rev-vdW-DF2//r2SCAN+rVV10 predicts that the reaction O-H* + SiH2Cl2 → O-SiH2Cl* + HCl (first ligand exchange) on hydroxylated bixbyite In₂O₃ (111) bearing 3.4 bridging OH/nm² (cell area 1.78 nm²) (remark: not checked against measurements) has a reaction energy ΔE at the best site sampled, with reactants and products at infinite separation of -0.59 eV. hybrid DFT (HSE06) gives interstitial O in amorphous In-Ga-Zn oxide (In:Ga:Zn = 1:1:2) (at a site where it rests at charge 0 as a peroxide ion, with O bonded to Ga at 1.89 Å, Ga at 1.97 Å, and O bonded to Zn at 2.10 Å, In at 2.14 Å, Fermi level at the conduction band minimum, against ½O2) (remark: a learned potential made the glass; not checked against measurements, and a related check on crystals missed; one site in one model; includes a lasting rearrangement of the glass) an energy of formation for charge state -2 of -1.45 eV. r2SCAN molecular dynamics gives one impact of a neutral 25 eV Ar atom on β-Si₃N₄(0001) (clean, reconstructed surface) (along the normal, targeting a point 0.1 Å from the highest Si, on a line 0.10 Å from Si 0.6 Å below the top and 1.66 Å from N at the top, slab at 0 K, depths under the host's highest atom (negative = above)) (remark: one trajectory, not a mean) a change in potential energy ΔU at t = 56.2 fs of 15.43 eV, a change in potential energy ΔU at t = 75.4 fs of 14.53 eV, a change in potential energy ΔU at t = 95 fs of 11.79 eV, a change in potential energy ΔU at t = 114.5 fs of 7.53 eV, a change in potential energy ΔU at t = 154.8 fs of 8.54 eV and a change in potential energy ΔU at t = 196.5 fs of 7.14 eV. RPBE//r2SCAN+rVV10 gives the removal of one surface atom as GeBr(g) on Ge(111):H, one H on each top Ge atom, after substituting Br for 7.2 H per nm² (1.25 nm² supercell) (remark: not checked against measurements; an upper bound) a lowest removal energy found among the sites, with any ligands supplied by the surface of 2.56 eV. hybrid DFT (HSE06) predicts that W on Zr's site in monoclinic ZrO2 [P21/c] (charge 0, spin 1, about C1 symmetry, nucleus: Zr with 7 O at 2.05 to 2.28 Å, 3.44 Å from the atom with the most spin) has an integrated spin magnetization in the atom's Voronoi volume of 0.008 electrons, an atomic s spin population ρ_s (PAW sphere) of 0.002 electrons and a d contribution to the site's PAW-sphere spin magnetisation of 0.006 electrons. DFT (r2SCAN) predicts that an O atom (bonded to 1 In and 2 Ga; to 2 In and 2 Ga without the defect; 3.04 Å from the defect) at an O vacancy holding two H (charge 0; as two H on metals; the missing O was bonded to 3 In and 1 Zn; nearest metals In at 2.2 Å, Zn at 2.2 Å, In at 2.3 Å, In at 2.5 Å and Ga at 3.2 Å) in amorphous oxide with a metal composition of In:Ga:Zn = 4:1:1 (remark: such values missed their lab check; a learned potential made the glass) has a ¹⁷O quadrupole coupling C_Q (eQV_zz/h) of 5.17 MHz and an electric field gradient asymmetry parameter of 0.81. HSE06 on r2SCAN+rVV10 geometries predicts that polar orthorhombic (Pca21) Hf₀.₂₅Zr₀.₇₅O₂ with Y on 6.25% of the cation sites and compensating vacancies on 1.56% of the O sites (σ = 0, Zr₂₃Hf₇Y₂O₆₃ SQS (one configuration), homogeneous P reversal through P4_2/nmc) (remark: not checked against measurements) has an energy barrier for polarization reversal of 35.2 meV per formula unit. optB86b-vdW gives GaSe-type AlS in a parallel bilayer, interlayer slip from the AbbA BccB to the AbbA CaaC stacking (sites labeled bottom to top, uppercase for anions and lowercase for cations) (remark: not checked against measurements) a lattice const. (fixed to the 1L value) of 3.561 Å, a change in the electrostatic potential rise from the vacuum below to the vacuum above of -19.4 mV, a switchable 2D polarisation (half the magnitude of the change in vertical dipole per unit area) of 0.086 pC/m, a maximum lateral force per unit area during interlayer sliding of 271 MPa, a 2D stiffness coefficient C11 of a single layer of 87.8 N/m and a 2D stiffness coefficient C12 of a single layer of 21.6 N/m. DFT (r2SCAN) gives an O atom (neighbours Ga at 1.88 Å (which has 3 O), Ga at 1.92 Å (5 O), Zn at 1.99 Å (4 O); 1.79 Å from the defect) at an O vacancy with one H 4.0 Å away (charge -1; as H on metal; the missing O was bonded to 2 Ga and 2 Zn; the metals nearest to the vacant site are Ga at 1.3 Å, Zn at 1.8 Å, Zn at 2.1 Å, Zn at 3.2 Å and Zn at 3.4 Å) in amorphous Ga-Zn-O with Ga:Zn = 1:1 (remark: not checked against measurements; a learned potential made the glass; metals trap two of the electrons; without the cell's charged background, about 0.2 eV higher per unit of positive charge; with the core hole its sign may differ) an O 1s BE shift (initial state only) vs. mean O BE of the defect-free film of -0.97 eV and a change in the atom's initial-state O 1s binding energy on introducing the defect of -0.85 eV. PBE0-D3(BJ)//ωB97X-D3(BJ) predicts that an intermediate of the gas-phase silylation Ir(EtCp)(CO)2 + SiH4 → Ir(SiH3)(CO)2 + EtCpH (singlet, whose only reacting bonds are the old Ir-C and the new Ir-Si; EtCpH: 1-ethylcyclopentadiene) (remark: not checked against measurements) has an enthalpy change from the free reactants at 298 K of 5.6 kJ mol⁻¹. harmonic transition-state theory on r2SCAN+rVV10//rev-vdW-DF2 predicts that the reaction Ru(CH2CHCHCH2)(PhEt)* → Ru(cyclo[C(CHCH3)CHCHCHCHCH])(CH2CHCHCH2)* + H* on Ru(0001) (PhEt: ethylbenzene) (remark: the same calculation in rev-vdW-DF2 missed its lab check on barriers; a bond is so stretched that an adsorbate may be little more than its pieces; the barrier may be far too high, as the path may not begin at the reactant's lowest pose) has a decadic logarithm of the forward rate coefficient in s⁻¹ at 200 °C of 7.4, a decadic logarithm of the forward rate coefficient in s⁻¹ at 300 °C of 8.3 and a decadic logarithm of the forward rate coefficient in s⁻¹ at 400 °C of 8.9. DFT-PBEsol predicts that fcc Ag, Σ3 (111)[1-10] symmetric tilt GB (tensile loading along the GB normal, 0 K, lateral cell constrained, 12 sites, minimum in-plane width 2.9 Å, GBs 14 Å apart) (remark: not checked against measurements; too small to tell from the scatter between runs) has a change in ideal tensile strength relative to the perfect crystal pulled the same way in its primitive cell of 1.3 %. CCSD(T)//PBE0-D3(BJ) gives the gas-phase reaction [Mo(NH2)4]2 → 2 Mo(NH2)4 (remark: not checked against measurements; the program warned about an electronic state) a dissociation enthalpy at 298 K of 284.5 kJ mol⁻¹. DFT (r2SCAN) predicts that hafnium nitride [#225] (under uniaxial tension along [110], all other stress components relaxed) (remark: not checked against measurements; approximate; only a few wavevectors were tested) has an ideal strength (true stress, limited by phonon instability) of 44.6 GPa and a nominal tensile strain at the onset of instability of 19.9 %. RPBE//rev-vdW-DF2 gives SiCl on Si-terminated Mo₃Si(110) with 11.8 O atoms per nm² preadsorbed (supercell area of 1.35 nm²) (remark: the same calculation in rev-vdW-DF2 missed its lab check on clean surfaces; the surface itself rearranges; the layer rearranges into a higher form than its reference, and a lower one may exist; an adsorbed state may be short-lived; the layer has a lower arrangement that the search missed) a ΔE_form with SiH₄, HCl and H₂ gases as the energy reference of -0.09 eV. DFT (r2SCAN) gives the 16 O atoms (those within 4 Å of the defect) at an O vacancy with one H 2.3 Å away (charge -1; as H on metal; the missing O was bonded to 3 Ga; the metals nearest to the vacant site are Ga at 1.0 Å, Ga at 1.7 Å, Ga at 3.0 Å, Ga at 3.5 Å and Ga at 3.6 Å) in a-Ga₂O₃ (remark: not checked against measurements; a learned potential made the glass; metals trap two of the electrons; includes a lasting rearrangement of the glass; without the cell's charged background, about 0.2 eV higher per unit of positive charge) a site-averaged initial-state O 1s CLBE shift relative to the same sites without the defect of -0.22 eV.